Simulation summary

r2SCAN+rVV10 run on BiS3Sc [Pnma] finished: smallest vertical gap to the next band up among states near the conduction band edge = 0.38 eV, effective electron mass mn* in the direction of lowest mass = 0.27 m₀, m*e along the heaviest axis = 0.71 m₀, energy separation between the CBM and the opposite-spin conduction band edge = 0.00 eV, energy separation to the next conduction band at the CBM = 0.47 eV, smallest separation ΔE_min to the next band for near-edge hole states = 0.00 eV